First-principles data

SnZn5Ca2 (space group Cmcm, no. 63)
functional: r2SCAN
reflectivity for light of wavelength 450 nm: 53 %
reflectivity for light of wavelength 550 nm: 59 %
reflectivity for light of wavelength 633 nm: 57 %
reflectivity for light of wavelength 650 nm: 58 %

Rh2CrSc (space group P4/mmm, no. 123)
functional: r2SCAN
reflectivity for light of wavelength 450 nm: 49 %
reflectivity for light of wavelength 550 nm: 58 %
reflectivity for light of wavelength 633 nm: 58 %
reflectivity for light of wavelength 650 nm: 58 %

LaIr2SnGe (space group P4/nmm)
functional: r2SCAN
reflectivity for light of wavelength 450 nm: 45 %
reflectivity for light of wavelength 550 nm: 45 %
reflectivity for light of wavelength 633 nm: 51 %
reflectivity for light of wavelength 650 nm: 52 %

GaNi3Ca2As4 (space group P-4m2, no. 115)
functional: r2SCAN
reflectivity for light of wavelength 450 nm: 41 %
reflectivity for light of wavelength 550 nm: 35 %
reflectivity for light of wavelength 633 nm: 44 %
reflectivity for light of wavelength 650 nm: 46 %

GaPtSr2N (space group P2_1/m, no. 11)
functional: r2SCAN
reflectivity for light of wavelength 450 nm: 31 %
reflectivity for light of wavelength 550 nm: 25 %
reflectivity for light of wavelength 633 nm: 37 %
reflectivity for light of wavelength 650 nm: 38 %

RhAgZn4 (space group C2/m)
functional: r2SCAN
reflectivity for light of wavelength 450 nm: 51 %
reflectivity for light of wavelength 550 nm: 56 %
reflectivity for light of wavelength 633 nm: 60 %
reflectivity for light of wavelength 650 nm: 62 %

RuSrPF (space group P4/nmm, no. 129)
functional: r2SCAN
reflectivity for light of wavelength 450 nm: 37 %
reflectivity for light of wavelength 550 nm: 42 %
reflectivity for light of wavelength 633 nm: 41 %
reflectivity for light of wavelength 650 nm: 40 %

Sn3RhCa (space group I4mm, no. 107)
functional: r2SCAN
reflectivity for light of wavelength 450 nm: 54 %
reflectivity for light of wavelength 550 nm: 55 %
reflectivity for light of wavelength 633 nm: 53 %
reflectivity for light of wavelength 650 nm: 54 %

AuPdTi2 (space group P4/mmm, no. 123)
functional: r2SCAN
reflectivity for light of wavelength 450 nm: 48 %
reflectivity for light of wavelength 550 nm: 48 %
reflectivity for light of wavelength 633 nm: 53 %
reflectivity for light of wavelength 650 nm: 55 %

Al5Mg7Ba (space group Imm2, no. 44)
functional: r2SCAN
reflectivity for light of wavelength 450 nm: 77 %
reflectivity for light of wavelength 550 nm: 77 %
reflectivity for light of wavelength 633 nm: 77 %
reflectivity for light of wavelength 650 nm: 77 %

Y5Ga2B8 (space group P4/mbm)
functional: r2SCAN
reflectivity for light of wavelength 450 nm: 44 %
reflectivity for light of wavelength 550 nm: 47 %
reflectivity for light of wavelength 633 nm: 48 %
reflectivity for light of wavelength 650 nm: 48 %

GaIn3Pt2Ca2 (space group Cm, no. 8)
functional: r2SCAN
reflectivity for light of wavelength 450 nm: 52 %
reflectivity for light of wavelength 550 nm: 50 %
reflectivity for light of wavelength 633 nm: 55 %
reflectivity for light of wavelength 650 nm: 56 %

AgY6S5 (space group C2/m, no. 12)
functional: r2SCAN
reflectivity for light of wavelength 450 nm: 46 %
reflectivity for light of wavelength 550 nm: 62 %
reflectivity for light of wavelength 633 nm: 67 %
reflectivity for light of wavelength 650 nm: 68 %

Y2Pt5Cu2Au (space group P4/mbm)
functional: r2SCAN
reflectivity for light of wavelength 450 nm: 56 %
reflectivity for light of wavelength 550 nm: 57 %
reflectivity for light of wavelength 633 nm: 59 %
reflectivity for light of wavelength 650 nm: 60 %

GaAgLa2 (space group Fm-3m, no. 225)
functional: r2SCAN
reflectivity for light of wavelength 450 nm: 56 %
reflectivity for light of wavelength 550 nm: 58 %
reflectivity for light of wavelength 633 nm: 54 %
reflectivity for light of wavelength 650 nm: 54 %

La2SrTe3 (space group P-3m1, no. 164)
functional: r²SCAN+rVV10
reflectivity for light of wavelength 450 nm: 16 %
reflectivity for light of wavelength 550 nm: 15 %
reflectivity for light of wavelength 633 nm: 19 %
reflectivity for light of wavelength 650 nm: 19 %